DFT results

compound & space group & theory & mean electron effective mass [m_e] \\
\hline
lithium silver calcium fluoride Li2AgCaF8 & C2/m & r²SCAN & 5.80 \\
indium gallium nitride InGa3N4 & Cm & r²SCAN & 0.15 \\